Simulation summary

crystal, space group, method, remark, result
FeAl6Ge2, P-62m, r²SCAN+rVV10, -, volume 15.7 Å³ per atom
MgCuAgGeO4, I-4, SevenNet-0 (machine-learned potential), doubtful: the cell and its end members may not have kept one structure, energy of mixing from MgAg2GeO4 and MgCu2GeO4 in the I-4 structure 4.947 meV/atom